{"formula": "MgZnSn2O6", "sg": "R3", "case": "substitutional Bi impurity at the Zn site, sublattice concentration 1/4", "xc": "r²SCAN", "calculated maximum bandgap in the neighbourhood of the Fermi energy [eV]": 2.157, "calculated energy separation between the highest filled and lowest empty states [eV]": 0.000}